First-principles data

| crystal | space group | theory | result | observed |
|---|---|---|---|---|
| rubidium sodium bismuth chloride (Rb2NaBiCl6) | Fm-3m, cubic | hybrid DFT (HSE06) | calculated direct band gap 4.90 eV | - |
| Y2Co3 intermetallic | Cmce, orthorhombic | DFT (PBE) | ΔHf -0.20 eV atom⁻¹ | - |
| Th2Co15Cu2 intermetallic | R-3m, rhombohedral | DFT (r2SCAN) | largest atomic magnetic moment 1.83 μ_B; Js 1.11 T; magnitude of the spin polarisation of the Fermi-level density of states 64 %; energy of the lowest non-ferromagnetic order relative to the ferromagnetic state 165 meV per magnetic atom | - |
| Bi4O5Se | P2/c, monoclinic | r²SCAN+D4 | ΔHf -1.19 eV atom⁻¹ | - |
| C3O3N3Cl3 | C2/c, monoclinic | r²SCAN+D4 | atomic volume 15.7 Å^3/atom | - |
| Sr2C3ON4(CO3) | P1, triclinic | DFT (r2SCAN) | ΔHf -1.30 eV atom⁻¹ | - |
| rubidium iron chloride (Rb5Fe3Cl12) | P1, triclinic | r²SCAN+U+rVV10 | largest atomic magnetic moment 4.04 μ_B; Js 0.00 T; energy of the lowest non-ferromagnetic order relative to the ferromagnetic state -2 meV per magnetic atom | - |
| Tm(OH)3 | P1 | optB86b-vdW | D_calc 5.55 g/cm^3; decomposition energy ΔEd (compound minus competing phases) 21 meV atom⁻¹ | Tm(OH)3 (P63/m): density 6.28 g/cm³ |
| Li2Y2HgTeSe4 | P3m1, trigonal | r²SCAN+D4 | calculated direct band gap 1.46 eV | - |
| scandium hafnium nickel carbide (ScHfNiC3) | P4/nmm, tetragonal | DFT (r2SCAN) | ΔHf -0.60 eV atom⁻¹ | - |
| spinel MnCr2S4 | Fd-3m | hybrid DFT (HSE06) | ΔHf -1.14 eV atom⁻¹ | - |
| lithium beryllium fluoride (LiBeF3) | R-3c, rhombohedral | PBE0 | atomic volume 9.6 Å^3/atom | - |
| barium lanthanum selenide (BaLa2Se4) | I-42d, tetragonal | G0W0@r²SCAN (with r²SCAN's spin-orbit coupling added) | calculated direct QP gap (G₀W₀+SOC) 3.00 eV; lowest direct bandgap relative to the fundamental bandgap (one-shot GW with spin-orbit interaction) 0.00 eV | - |
| Na3BN2 | P2_1/c, monoclinic | DFT (r2SCAN) | ΔHf -0.65 eV atom⁻¹ | - |
| copper nickel oxide (CuNi4O5) | I4/m, tetragonal | DFT (r2SCAN) | largest atomic magnetic moment 1.57 μ_B; Js 0.00 T; energy of the lowest non-ferromagnetic order relative to the ferromagnetic state -109 meV per magnetic atom | - |
| Cu2GaSe2I | P-4m2, tetragonal | r²SCAN+rVV10 | K0 63 GPa | - |
| calcium copper arsenide (CaCu4As2) | R-3m, rhombohedral | DFT (r2SCAN) | G 22 GPa; Young's modulus (Y) 61 GPa | - |
| lithium oxide (Li2O2) | P-6m2, hexagonal | PBE0 | ΔHf -1.41 eV atom⁻¹ | Li2O2 (P63/mmc): formation enthalpy -634.3 kJ/mol (298 K) |
| Sr2Mn5As4F2 | P-4m2 | DFT (r2SCAN) | magnetization allowing for noncollinear spins 0.13 T; net magnetization per magnetic atom after relaxation of the spin directions 0.55 μ_B | - |
| Eu(OH)2I | P2_1/m, monoclinic | r²SCAN+rVV10 | atomic volume 14.8 Å^3/atom | - |
| Cs3CuCl2F3 | P-1, triclinic | DFT (r2SCAN) | atomic volume 28.6 Å^3/atom | - |
| O3-LiCrO2 | - | DFT (r2SCAN) | D_calc 4.36 g/cm^3; E_coh per atom 5.12 eV atom⁻¹ | - |
| KCaBi intermetallic | P4/nmm, tetragonal | DD-r²SCANH with spin-orbit coupling | calculated band-gap energy 1.76 eV | - |
| Sc3CNF2 | P2_1/m, monoclinic | r²SCAN+rVV10 | atomic volume 12.1 Å^3/atom | - |